Calculated properties

compound & space group & case & method & remark & result \\
\hline
ordered CdS$_{0.4}$Te$_{0.6}$ & Imm2 & neutral Cd monovacancy (next to 4 Te), 30-atom cell & HSE06 & doubtful: the k-mesh, or the interpolation on it, may be too coarse & computed largest energy gap near the Fermi level 1.074 eV \\
Al$_3$GaIn$_2$Sb$_6$ & Pmm2 & neutral Ga antisite on the In site, 48-atom cell & PBEsol+D3(BJ) & - & computed largest energy gap near the Fermi level 0.352 eV; computed energy of the lowest unoccupied state relative to the highest occupied state 0.352 eV \\
Al$_3$B$_2$N$_5$ & R3m & neutral Al monovacancy (site 2 of 3), 40-atom cell & rMS-RPBEl & - & computed largest energy gap near the Fermi level 1.040 eV; computed energy of the lowest unoccupied state relative to the highest occupied state 0.064 eV \\
NiMg$_3$O$_4$ & Cmmm & neutral Mg monovacancy (site 1 of 2), 32-atom cell & r2SCAN50 & - & computed largest energy gap near the Fermi level 4.692 eV; computed energy of the lowest unoccupied state relative to the highest occupied state 2.614 eV; total spin magnetic moment of the cell 6 μB; highest spin magnetic moment among all atomic sites 1.811 μB \\
SiCl$_2$ & Pnma & - & vdW-DF3-opt1 & - & computed largest energy gap near the Fermi level 1.806 eV; computed energy of the lowest unoccupied state relative to the highest occupied state 1.806 eV \\
CsO$_3$Br & R3m & Cl substitutional on Br, 1 in 9 & PBEsol & - & computed largest energy gap near the Fermi level 4.066 eV; computed energy of the lowest unoccupied state relative to the highest occupied state 4.066 eV \\
ordered TlOCl$_{0.5}$Br$_{0.5}$ & Pmm2 & Se substitutional on Br, 1 in 4 & HSE06+D3 & - & computed largest energy gap near the Fermi level 1.446 eV; computed energy of the lowest unoccupied state relative to the highest occupied state 1.446 eV; total spin magnetic moment of the cell 1 μB; highest spin magnetic moment among all atomic sites 0.591 μB \\
Al$_4$BaO$_7$ & Pmn2$_1$ & Ga substitutional on Al (site 2 of 2), 6.25% Ga & GW (G0W0 from r2SCAN) & - & computed largest energy gap near the Fermi level 6.881 eV; computed energy of the lowest unoccupied state relative to the highest occupied state 6.881 eV \\
USrO$_4$ & R-3m & S substitutional on O (10-fold site), 3.57% S & HSE06 & - & computed largest energy gap near the Fermi level 3.130 eV; computed energy of the lowest unoccupied state relative to the highest occupied state 3.130 eV \\
TaCoBa$_4$O$_8$ & Cmmm & - & HSE06 & doubtful & computed largest energy gap near the Fermi level 2.816 eV \\
VBiSrO$_5$ & P-1 & - & HSE06 & - & computed largest energy gap near the Fermi level 4.162 eV; computed energy of the lowest unoccupied state relative to the highest occupied state 4.162 eV \\
Sn$_3$Ge$_5$Si$_6$ & P1 & Sb substitutional on Sn (next to 1 Ge, 1 Si and 2 Sn), 1 in 6 & HSE06 & - & computed largest energy gap near the Fermi level 0.529 eV; computed energy of the lowest unoccupied state relative to the highest occupied state 0.000 eV \\